Ni7Ca2P4 in Pmn21
functional: r2SCAN+rVV10
G-modulus: 75 GPa
Young's modulus: 192 GPa

Ta4Ba3O12 in Im-3m
functional: r2SCAN
G-modulus: 120 GPa
Young's modulus: 301 GPa

AlHS in Pnnm
functional: r2SCAN+D4
G-modulus: 18 GPa
Young's modulus: 40 GPa

Pd2CaO4 in I41/a
functional: r2SCAN
G-modulus: 35 GPa
Young's modulus: 94 GPa

ZrGe2O6 in C2/c
functional: r2SCAN
G-modulus: 46 GPa
Young's modulus: 117 GPa

CePt3B in P4mm
functional: r2SCAN
G-modulus: 65 GPa
Young's modulus: 175 GPa

Ni5Li3O10 in P1
functional: r2SCAN+U+rVV10
G-modulus: 67 GPa
Young's modulus: 167 GPa

LaBiSe in P4/nmm
functional: r2SCAN+rVV10
G-modulus: 40 GPa
Young's modulus: 99 GPa

Al2BaSi2 in Pnma
functional: r2SCAN
G-modulus: 41 GPa
Young's modulus: 101 GPa

Ru2Ba3O9 in R-3m
functional: r2SCAN
G-modulus: 52 GPa
Young's modulus: 133 GPa

Ru7Th4Sb6 in Im-3m
functional: r2SCAN
G-modulus: 81 GPa
Young's modulus: 206 GPa

Tc2MoB in Cmcm
functional: r2SCAN
G-modulus: 167 GPa
Young's modulus: 429 GPa